Calculations on the gas-phase reaction Hf(N(CH3)2)3Cp → HfH(N(CH3)2)2Cp + CH3NCH2 with transition-state theory on ωB97M-V//PBE0-D3(BJ) with Lindemann falloff (remark: this method missed its lab check on main-group rates) yield a log10 k (s⁻¹) at 300 °C in 100 Pa N2 of -4.8.

Calculations on diffusion of subsurface B toward the Mo(110) surface (1.8 at./nm² of B, subsurface-to-surface migration between the most stable sites, starting depth up to 2.15 Å) with rev-vdW-DF2 + harmonic transition-state theory (remark: not checked against measurements) yield a log₁₀(k/s⁻¹) at 200 °C of 8.8, a log₁₀(k/s⁻¹) at 300 °C of 9.6 and a log₁₀(k/s⁻¹) at 400 °C of 10.1.

With transition-state theory on r²SCAN+rVV10, we obtain for the reaction Si-O + H2 → Si-H + H-O of one molecule with one Si-O bond in carbon-doped oxide (SiCOH) with two CH3 for every three Si (amorphous Si27C18O45H54 model) (for one representative 1.61 Å Si–O bond, attacked Si coordinated by 4 O, leaving O by 2 Si, Si–O–Si angle 145°) (remark: not checked against measurements; the glass is a bond-switching model; may be several orders of magnitude too high; no tunnelling or back reaction) a base-10 logarithm of the unimolecular rate constant in s⁻¹ for reaction of the pre-reactive complex at 25 °C of -37.9 and a log10(r/s⁻¹) for the per-bond rate r at 25 °C and an equilibrium gas pressure of 1 bar of -39.9.

With transition-state theory on CCSD(T)//PBE0-D3(BJ) with Lindemann falloff, we obtain for the gas-phase reaction Pt(MeCp)(CH3)3 → Pt(CH3)2 + cyclo[C(CH3)CH(CH3)CHCHCH] (remark: the same calculation in ωB97M-V missed its lab check on main-group rates) a log10 k (s⁻¹) at 300 °C in 100 Pa N2 of -4.4.